We ran hybrid DFT (HSE06) on substitutional Fe on an In site with added H near the amorphous HfO₂/amorphous In₂O₃ interface (3.0 Å into the amorphous In2O3 from interface 1) (remark: one site in one model; shallow levels aren't counted; includes a wider rearrangement of the stack; a more oxidized form may be more stable) and found that its energetically favored charge state with the Fermi level at the top of the valence band of amorphous In₂O₃ is 4 e and its equilibrium charge state at E_F = E_C in a-In₂O₃ is 1 e.